Simulation summary

Calculations on Au8Ag (#139) with r²SCAN+SOC yield a density of states N(E) averaged over approximately E_F ± 0.2 eV of 0.286 states/eV per atom.

Calculations on the Ca3RhIn3Ge2(10-10) surface (#189) (6.3 Å film) with hybrid DFT (HSE06) yield a density of states N(E) averaged over approximately E_F ± 0.2 eV of 0.614 states/eV per atom.

With optPBE-vdW, we obtain for the Mg5Pt6In(001) surface (#71) (18.8 Å film) a density of states N(E) averaged over approximately E_F ± 0.2 eV of 0.334 states/eV per atom.

With DFT (PBEsol), we obtain for the CrRu3(100) surface (#44) (6.7 Å film) (remark: doubtful) a density of states N(E) averaged over approximately E_F ± 0.2 eV of 1.300 states/eV per atom, a spin polarisation in the vicinity of the Fermi level of 9.61 % and a largest on-site spin moment of 1.768 Bohr magnetons.

Calculations on LaBi3 (I4/mmm) with TM yield a density of states N(E) averaged over approximately E_F ± 0.2 eV of 0.706 states/eV per atom and a Fermi-surface average of v_F of 6.767 10⁵ m/s.

Calculations on the Sc2Zr2Ag(110) surface (#139) (6.7 Å film) with hybrid DFT (HSE06) yield a density of states N(E) averaged over approximately E_F ± 0.2 eV of 0.771 states/eV per atom.

With DFT (PBEsol), we obtain for the CoAl(001) surface (#198) (9.1 Å film) a density of states N(E) averaged over approximately E_F ± 0.2 eV of 0.941 states/eV per atom, a spin polarisation in the vicinity of the Fermi level of -50.94 % and a largest on-site spin moment of 0.936 Bohr magnetons.

Calculations on the BaCa2Sn(001) surface (#63) (9.0 Å film) with r²SCAN+SOC yield a density of states N(E) averaged over approximately E_F ± 0.2 eV of 1.136 states/eV per atom.